{"formula": "Mg₆SbP₂As", "sg": "C2/m, no. 12", "xc": "DFT-PBEsol", "remark": "doubtful: the cell and its end members may not have kept one structure", "mixing enthalpy with respect to R3̄m Mg₆P₃As and R3̄m Mg₆Sb₃As [meV/atom]": 3.365}